Calculated properties

bare TiN(100) surface, reaction SiH2Cl2 → SiH2Cl* + Cl* (dissociative adsorption), surface supercell of 1.16 nm²; r²SCAN+rVV10; ZPE contribution to the adsorption energy of the precursor state before reaction: 0.04 eV